First-principles data

Q: What does r²SCAN on r²SCAN+rVV10 geometries give for a surface Al atom (bonded to 9 Al, and to Cl of the adsorbate; 0.1 Å above the adsorbate-free surface's top heavy atom) beside the adsorbed product of the step BCl3 → BCl2* + Cl* on bare Al(111) (coverage 0.91 per nm²) (remark: the product may have lower forms)?
A: The Bader charge of Al (ground state) is 0.44 e and the Bader charge of Al (with the core hole, counting its charge) is -0.84 e.